When MnBrCl (space group Pmn2₁, orthorhombic) is calculated with HSE06, the formation energy per atom is -1.43 eV per atom.